Simulation summary

Compound  Symmetry  Theory  Result
Cu6BaAs2  No. 123  r2SCAN  ε2^inter(0.5 eV) 10; ε2^inter(0.75 eV) 10; ε2^inter(1 eV) 21; ε2^inter(1.25 eV) 20; ε2^inter(1.5 eV) 16; ε2^inter(2 eV) 13
Hg3Ca  No. 194  r2SCAN  ε2^inter(3 eV) 6.5; ε2^inter(5 eV) 3.6
Ir5Y2B2  No. 166  r2SCAN  ε2^inter(0.5 eV) 90; ε2^inter(0.75 eV) 57; ε2^inter(1 eV) 47; ε2^inter(1.25 eV) 35; ε2^inter(1.5 eV) 30; ε2^inter(2 eV) 28
SrCa4La  P4/mmm  r2SCAN  ε2^inter(3 eV) 2.9; ε2^inter(5 eV) 2.2
Al41V4  No. 216  r2SCAN  ε2^inter(0.5 eV) 91; ε2^inter(0.75 eV) 86; ε2^inter(1 eV) 91; ε2^inter(1.25 eV) 79; ε2^inter(1.5 eV) 60; ε2^inter(2 eV) 44
RuNbTe  No. 166  r2SCAN+rVV10  ε2^inter(0.5 eV) 12; ε2^inter(0.75 eV) 0.12; ε2^inter(1 eV) 1.3; ε2^inter(1.25 eV) 3.4; ε2^inter(1.5 eV) 8.6; ε2^inter(2 eV) 12
ZnCo4Fe  No. 65  r2SCAN  ε2^inter(0.5 eV) 44; ε2^inter(0.75 eV) 28; ε2^inter(1 eV) 28; ε2^inter(1.25 eV) 19; ε2^inter(1.5 eV) 19; ε2^inter(2 eV) 19
PuNi2Si2  I4/mmm  r2SCAN  ε2^inter(0.5 eV) 36; ε2^inter(0.75 eV) 54; ε2^inter(1 eV) 32; ε2^inter(1.25 eV) 28; ε2^inter(1.5 eV) 19; ε2^inter(2 eV) 10
La8O5N3  No. 166  r2SCAN  ε2^inter(3 eV) 1.4; ε2^inter(5 eV) 2.2
CuLa4  No. 87  r2SCAN  ε2^inter(0.5 eV) 81; ε2^inter(0.75 eV) 55; ε2^inter(1 eV) 43; ε2^inter(1.25 eV) 38; ε2^inter(1.5 eV) 33; ε2^inter(2 eV) 23
Ni2ErSi2  No. 139  r2SCAN  ε2^inter(3 eV) 9.9; ε2^inter(5 eV) 7.8
Li4MgGa  P6/mmm  r2SCAN  ε2^inter(0.5 eV) 22; ε2^inter(0.75 eV) 27; ε2^inter(1 eV) 27; ε2^inter(1.25 eV) 29; ε2^inter(1.5 eV) 23; ε2^inter(2 eV) 9.4
CoFe3  No. 10  r2SCAN  ε2^inter(0.5 eV) 35; ε2^inter(0.75 eV) 37; ε2^inter(1 eV) 28; ε2^inter(1.25 eV) 23; ε2^inter(1.5 eV) 21; ε2^inter(2 eV) 18
Al2NiY6  No. 189  r2SCAN  ε2^inter(3 eV) 9.7; ε2^inter(5 eV) 6.7
SnCu3  No. 166  r2SCAN  ε2^inter(0.5 eV) 137; ε2^inter(0.75 eV) 82; ε2^inter(1 eV) 55; ε2^inter(1.25 eV) 41; ε2^inter(1.5 eV) 37; ε2^inter(2 eV) 26
Ba2Mg3Ag2  C2/m  r2SCAN  ε2^inter(3 eV) 4.2; ε2^inter(5 eV) 2.4
Ag2VSe4  P-42m  r2SCAN+rVV10  ε2^inter(0.5 eV) 9.3; ε2^inter(0.75 eV) 2.2; ε2^inter(1 eV) 1.3; ε2^inter(1.25 eV) 0.38; ε2^inter(1.5 eV) 1.4; ε2^inter(2 eV) 6.3
Ag3SiS4  Pmn21  r2SCAN  ε2^inter(3 eV) 0.72; ε2^inter(5 eV) 6.3
SnGaAu5  No. 123  r2SCAN  ε2^inter(3 eV) 6.5; ε2^inter(5 eV) 5.5
B33 PdZr  -  r2SCAN  ε2^inter(0.5 eV) 64; ε2^inter(0.75 eV) 54; ε2^inter(1 eV) 43; ε2^inter(1.25 eV) 35; ε2^inter(1.5 eV) 27; ε2^inter(2 eV) 18
Ag3GeSe2S2  No. 5  r2SCAN  ε2^inter(0.5 eV) 18; ε2^inter(0.75 eV) 10; ε2^inter(1 eV) 5.5; ε2^inter(1.25 eV) 2.6; ε2^inter(1.5 eV) 1.2; ε2^inter(2 eV) 0.94
NbScP  No. 62  r2SCAN  ε2^inter(3 eV) 13; ε2^inter(5 eV) 9.6
Zn2MgLaGe2  No. 164  r2SCAN  ε2^inter(3 eV) 21; ε2^inter(5 eV) 9.3
Al2Y4O  No. 139  r2SCAN  ε2^inter(3 eV) 7.4; ε2^inter(5 eV) 6.0